{"compound": "bare Ru(0001) slab", "system": "reaction Hf(NEtMe)4 → Hf(NEtMe)3* + NEtMe* (Hf(NEtMe)4 = tetrakis(ethylmethylamido)hafnium) at a full inhibitor layer of pyridine (bound by pyridine → pyridine*; 2.5 per nm²), 1.57 nm² cell", "method": "optB88-vdW//r²SCAN+rVV10", "remark": "not checked against measurements; the inhibitors move aside, over an unknown barrier", "reaction energy from the separated reactants to the adsorbed products [eV]": -1.06}
{"compound": "bare W(110) slab", "system": "reaction Hf(OiPr)4 → Hf(OiPr)3* + OiPr* (Hf(OiPr)4 = tetraisopropoxohafnium) at a full inhibitor layer of bis(dimethylamino)dimethylsilane (bound by SiMe2(NMe2)2 → SiC4H12N* + C2H6N*; 1.3 per nm²), 1.48 nm² cell", "method": "rev-vdW-DF2//r²SCAN+rVV10", "remark": "not checked against measurements; the inhibitors move aside, over an unknown barrier", "reaction energy from the separated reactants to the adsorbed products [eV]": 0.64}
{"compound": "(101) face of α-cristobalite (SiO₂) bearing 4.9 single silanols (≡Si–OH) per square nanometre", "system": "reaction O-SiH3* + NH2 → O-SiH2* + NH3 (hydrogen abstraction by a radical; following O-H* + SiH3(NiPr2) → O-SiH3* + HNiPr2; the grafted Si is bonded to one O of the surface), 1.63 nm² cell", "method": "HSE06-D3(BJ)//r²SCAN+rVV10 with a CCSD(T) cluster correction", "remark": "not checked against measurements", "net energy change from isolated reactants to isolated products [eV]": -0.68, "net energy change for adsorption plus surface reaction, starting from separated reactants and excluding product desorption [eV]": -1.24, "energy required to desorb the gaseous product [eV]": 0.56}
{"compound": "RhCl(PF₃)* dissociation into RhCl* and PF₃* on I-precovered Rh(111) (4.0 I/nm²)", "system": "1.01 nm² cell", "method": "optB88-vdW//rev-vdW-DF2", "remark": "this method puts whole depositions too far uphill", "ΔE of reaction with adsorbates at infinite separation [eV]": -0.14}
{"compound": "COOH* → CO₂* + H* on Pt(111)", "method": "rev-vdW-DF2", "remark": "not checked against measurements", "ΔE of reaction with adsorbates at infinite separation [eV]": 0.00}
{"compound": "formation of Mo(NH₂)(HF)F₃* from Mo(NH₃)F₄* on the Mo/N-terminated (001) surface of β-Mo₂N", "method": "r²SCAN+rVV10//rev-vdW-DF2", "remark": "this method puts whole depositions too far uphill; may include the slab's own magnetism", "ΔE of reaction with adsorbates at infinite separation [eV]": 0.91}
{"compound": "a-HfO₂ with a surface OH coverage of 6.7 per nm²", "system": "reaction [CH3S]* + Hf(NMe2)4 → NMe2* + [CH3S]Hf(NMe2)3 (Hf(NMe2)4 = tetrakis(dimethylamido)hafnium) at a full inhibitor layer of methanethiol (bound by MeSH + OH* → CH3S* + H2O; 3.3 per nm²), less one molecule per cell,, 1.19 nm² cell", "method": "ωB97M-V//r²SCAN+rVV10", "remark": "not checked against measurements; one patch of a glass that a learned potential made", "E(separated products) − E(separated reactants) [eV]": 0.21}
{"compound": "amorphous Si₃₆F₈O₆₈ representing fluorosilicate glass (SiOF) with 7 at.% F", "system": "reaction Si-F + H2 → Si-H + HF of one molecule with one Si-F bond, at one 1.59 Å bond picked for a low transition state, with the attacked Si bonded to F at 1.59, O at 1.60, O at 1.60 and O at 1.62 Å, and the leaving F to 1 Si", "method": "rev-vdW-DF2 on r²SCAN+rVV10 geometries", "remark": "the same calculation in r2SCAN+rVV10 missed its lab check on reaction energies; the glass is a bond-switching model", "reaction energy (relative to the gas-phase molecule and pristine glass, by-product in the gas phase, negative if exothermic) [eV]": 1.34}
{"compound": "Si(100)-(2×1), with one F on each dimer atom", "system": "etch step F(g) → F (on its neighbour Si), with the surface's Si-Si parted (the first reaction of F• near the Si-Si back bond of (*Si)2(*SiF)SiF), 1.18 nm² cell", "method": "HSE06-D3(BJ)//r²SCAN+rVV10 with a CCSD(T) cluster correction", "remark": "not checked against measurements", "E(product) − E(separated reactants) [eV]": -3.11}
{"compound": "Ir(CH₂CHCH₂)* + H* → Ir* + CH₃CHCH₂* over the Al/Ir-terminated IrAl (110) surface", "method": "RPBE//rev-vdW-DF2", "remark": "this method puts whole depositions too far uphill", "ΔE of reaction with adsorbates at infinite separation [eV]": 0.94}
{"compound": "amorphous WO₃, OH coverage 4.1 nm⁻² (native WOx model)", "system": "reaction O-H* + Hf(NEtMe)4 → O-Hf(NEtMe)3* + HNEtMe (Hf(NEtMe)4 = tetrakis(ethylmethylamido)hafnium), 1.46 nm² cell", "method": "optB88-vdW//r²SCAN+rVV10", "remark": "not checked against measurements; one patch of a glass that a learned potential made", "reaction energy from the separated reactants to the adsorbed products [eV]": -2.72, "E(separated products) − E(separated reactants) [eV]": -1.69, "ΔE_rxn (separated reactants → separated products, surface annealed) [eV]": -2.20, "gaseous product desorption energy [eV]": 1.03}
{"compound": "a-Ta₂O₅ with a surface OH coverage of 4.7 per nm²", "system": "reaction [C2H5O]* + Ru(EtCp)2 → EtCp* + [C2H5O]Ru(EtCp) (Ru(EtCp)2 = bis(ethylcyclopentadienyl)ruthenium) at a full inhibitor layer of ethanol (bound by EtOH + OH* → C2H5O* + H2O; 4.7 per nm²), 1.27 nm² cell", "method": "HSE06-D3(BJ)//r²SCAN+rVV10", "remark": "not checked against measurements; one patch of a glass that a learned potential made; the separated products may be too high; the slab has a lower form", "E(separated products) − E(separated reactants) [eV]": 2.68}
{"compound": "bare (111) facet of bixbyite-structured Y₂O₃", "system": "ligand transfer O* + SOCl2 → O-SOCl* + Cl*, which hands Cl to a top Y atom (originally bonded to 5 O), 1.94 nm² cell", "method": "ωB97M-V//r²SCAN+rVV10", "remark": "not checked against measurements; the ligand ends on another atom", "minimum ΔE_rxn over the sites sampled (separated reactants → product) [eV]": -4.32}
{"compound": "amorphous Si₃N₄ with surface densities of 4.3 NH₂ and 4.3 NH per nm²", "system": "reaction RuO4 → RuO4* (in which the surface's Si-N bond parts), 1.16 nm² cell", "method": "rev-vdW-DF2//r²SCAN+rVV10", "remark": "not checked against measurements; its edge-sharing tetrahedra may be unusually reactive; its electronic state is in doubt; one patch of a glass that a learned potential made; the slab has a lower form", "ΔEr for forming the adsorbed products from the non-interacting reactants, with the surface annealed [eV]": -0.91}
{"compound": "clean (100) surface of TiN", "system": "reaction [CH3O]* + Ru(PhEt)(Et-chd) → [CH3O]Ru(PhEt)* + Et-chd (Ru(PhEt)(Et-chd) = (1-ethyl-1,4-cyclohexadiene)(ethylbenzene)ruthenium) at a full inhibitor layer of trimethoxy(propyl)silane (bound by Si(nPr)(OMe)3 → SiC5H13O2* + CH3O*; 1.7 per nm²), 1.78 nm² cell", "method": "rev-vdW-DF2//r²SCAN+rVV10", "remark": "not checked against measurements; a spectator ligand has slipped on or left its metal; the separated products may be too high", "E(separated products) − E(separated reactants) [eV]": 0.86}
{"compound": "decomposition of adsorbed SiI₂N(C(CH₃)(NCH₃))(CH₃) to adsorbed SiIN(C(CH₃)(NCH₃))(CH₃) and an adsorbed iodine atom on Si-terminated MnP-type RhSi(011) (lattice parameters b < a < c)", "method": "RPBE//rev-vdW-DF2", "remark": "not checked against measurements", "ΔE of reaction with adsorbates at infinite separation [eV]": -0.75}
{"compound": "reaction N(CH₃)₃(a) → CH₃N(CH₂)CH₃(a) + H(a) on Al-terminated γ-TiAl(110)", "method": "optB88-vdW//rev-vdW-DF2", "remark": "not checked against measurements", "ΔE of reaction with adsorbates at infinite separation [eV]": 0.02}
{"compound": "SiClOH* → OH* + SiCl* on Si-terminated tetragonal WSi₂(112)", "method": "r²SCAN+rVV10//rev-vdW-DF2", "remark": "not checked against measurements", "ΔE of reaction with adsorbates at infinite separation [eV]": -0.20}
{"compound": "carbon-depositing step CHCHCC* → CHCHC* + C* on aluminum-terminated Al₃Ti(110)", "method": "optB88-vdW//rev-vdW-DF2", "remark": "not checked against measurements", "ΔE of reaction with adsorbates at infinite separation [eV]": 0.39}
{"compound": "dissociation of NH₂NH* into NH₂N* and H* on N-terminated ε-TaN(101̄1)", "method": "rev-vdW-DF2", "remark": "not checked against measurements", "ΔE of reaction with adsorbates at infinite separation [eV]": -0.80}
{"compound": "ZrO₂ with an amorphous structure", "system": "reaction Zr-O + H2 → Zr-H + H-O of one molecule with one Zr-O bond, lowest found in a search over such bonds", "method": "rev-vdW-DF2 on r²SCAN+rVV10 geometries", "remark": "the same calculation in r2SCAN+rVV10 missed its lab check on reaction energies; a learned potential made the glass; the search is unsure in glasses with a metal; the attacked bond doesn't fully break; includes a lasting rearrangement of the glass", "overall reaction energy from the free gas molecule and guest-free glass to the product (negative if downhill) [eV]": 0.50}
{"compound": "elementary step SiHN(C(CH₃)(NCH₃))(CH₃)* → SiH* + Me-amd* on the silicon-terminated (111) surface of NiSi₂", "system": "Me-amd: N,N'-dimethylacetamidinate", "method": "rev-vdW-DF2", "remark": "not checked against measurements", "ΔE of reaction with adsorbates at infinite separation [eV]": 0.01}
{"compound": "reaction H₂O* + F* → HF* + OH* on Mo(110) precovered with 10.7 F per nm²", "system": "1.12 nm² cell", "method": "rev-vdW-DF2", "remark": "not checked against measurements; the layer rearranges into a higher form than its reference, and a lower one may exist; an adsorbed state may be short-lived; the layer has a lower arrangement that the search missed", "ΔE of reaction with adsorbates at infinite separation [eV]": 0.23}
{"compound": "the reaction CH3C(C)NC* → CH2C(C)NC* + H* on Co/Si-terminated CoSi(100)", "method": "rev-vdW-DF2", "remark": "not checked against measurements", "ΔE of reaction with adsorbates at infinite separation [eV]": 0.30}